First-principles data

formula	symmetry	theory	result	measured
Zr2CsSe6	Immm, no. 71	PBEsol, harmonic	PBEsol frequency of the lowest zone-center optical mode (imaginary given as negative) 29 1/cm; highest Γ-point phonon frequency without LO-TO splitting (PBEsol) 249 1/cm; minimum phonon wavenumber over wave vectors that double the unit cell (DFT-PBEsol, negative when imaginary) 12 1/cm; GGA-PBEsol frequency of the leading phonon instability (negative, 0 if absent) 0 1/cm; highest phonon frequency calculated with PBEsol 252 1/cm; ⟨ω_ph⟩ from PBEsol 140 1/cm	-
Rb2FeSO4F2	P-1, no. 2	r²SCAN+U	max. atomic moment 3.40 Bohr magnetons; volume magnetization μ_0M 0.00 T; energy by which FM order is favored over the best competing order -1 meV per magnetic atom	-
Ca2FeC6N6	P-31m, no. 162	r²SCAN+rVV10	net spin moment 0.00 μB/atom	-
TaCsSe5	Cmc21, no. 36	DFT-HSE06	calculated minimum direct energy gap 1.51 eV	-
Sn3NiCu2S8	R-3m, no. 166	DFT-r2SCAN	D_calc 4.83 g/cm³; decomposition energy (negative if stable) -33 meV/atom; E_coh per atom 3.78 eV atom⁻¹	Sn3NiCu2S8 (cubic, Fd-3m): density = 4.85 g/cm³ (calculated from X-ray cell)
Zn3Cs2TeS3	Cm, no. 8	DFT-HSE06	calculated energy band gap 3.48 eV	-
10H-ZnS	P63mc	DFT-PBE	D_calc 4.01 g/cm³; decomposition energy (negative if stable) -543 meV/atom; E_coh per atom 2.91 eV atom⁻¹	ZnS (phase not stated): cohesive energy = 145.8 kcal/mol (atomization energy per formula unit); ZnS (α (hexagonal), P63mc): density = 4.09 g/cm³ (theoretical density)
InCsI2	Fm-3m, no. 225	r²SCAN+rVV10	net spin moment 0.00 μB/atom	-